Simulation summary

crystal	symmetry	case	method	result	experiment
ordered Cd0.5Hg0.5Se	#115	-1% biaxial strain in the (001) plane	SevenNet-l3i5+D3(BJ) (machine-learned potential)	lowest optical phonon at the zone centre (negative if imaginary) 21.89 cm⁻¹	-
InAlAsSb	Pmm2	-	DFT-PBE	lowest optical phonon at the zone centre (negative if imaginary) 57.82 cm⁻¹	-
Cd2InVAs4 (cadmium indium vanadium arsenide)	#82	-	PET-OMAD-S (machine-learned potential)	lowest optical phonon at the zone centre (negative if imaginary) 40.50 cm⁻¹	-
ZnO (zinc oxide)	#129	-	PBE+D3(BJ)	lowest optical phonon at the zone centre (negative if imaginary) -199.6 cm⁻¹	-
hexagonal LiI	-	-	DFT-r2SCAN	lowest optical phonon at the zone centre (negative if imaginary) 31.82 cm⁻¹	-
Pb2SrIrO6 (lead strontium iridium oxide)	#225	-	MACE-MPA-0 (machine-learned potential)	lowest optical phonon at the zone centre (negative if imaginary) -193.8 cm⁻¹	-
GeSi2	#44	+1.6% biaxial strain in the (001) plane, other dimensions held	PET-OMAD-S (machine-learned potential)	lowest optical phonon at the zone centre (negative if imaginary) 101.3 cm⁻¹	-
NbSe2 (niobium selenide)	-	nanosheet, +2.4% biaxial strain in its plane	GFN1-xTB (tight binding)	lowest optical phonon at the zone centre (negative if imaginary) 106.0 cm⁻¹	-
YFeO3 (yttrium iron oxide)	#167	-	CHGNet 0.3.0 (machine-learned potential)	lowest optical phonon at the zone centre (negative if imaginary) -162.4 cm⁻¹	-
hcp Au	#194	+1.6% biaxial strain in the (11-20) plane	DFT-PBE	lowest optical phonon at the zone centre (negative if imaginary) 30.98 cm⁻¹	-
intermetallic AgCoAl	#107	+4.5% biaxial strain in the (001) plane, other dimensions held	MACE-MPA-0 (machine-learned potential)	lowest optical phonon at the zone centre (negative if imaginary) 82.10 cm⁻¹	-
Ge2Si	#12	+1% biaxial strain in the (001) plane	Tersoff (force field)	lowest optical phonon at the zone centre (negative if imaginary) 140.8 cm⁻¹	-
GaBN2	#160	at 10 GPa	DFT-PBEsol	lowest optical phonon at the zone centre (negative if imaginary) 258.9 cm⁻¹	-
PTaF8	#65	-	PET-MAD-S 1.6+D3(BJ) (machine-learned potential)	lowest optical phonon at the zone centre (negative if imaginary) -257.6 cm⁻¹	-
intermetallic Mg2PtLi	#194	-	PET-OMAD-S (machine-learned potential)	lowest optical phonon at the zone centre (negative if imaginary) 63.97 cm⁻¹	-
tetragonal BaTiO3	-	-	DFT-PBEsol	lowest optical phonon at the zone centre (negative if imaginary) -115.7 cm⁻¹; mean electronic relative permittivity 6.199; long-wavelength refractive index (mean over directions) 2.490; birefringence (extraordinary less ordinary index) -0.161	electronic permittivity = 5.76 (approximate, square of visible refractive index 2.4), refractive index = 2.4 (perovskite), size of the birefringence = 0.07 (single crystal)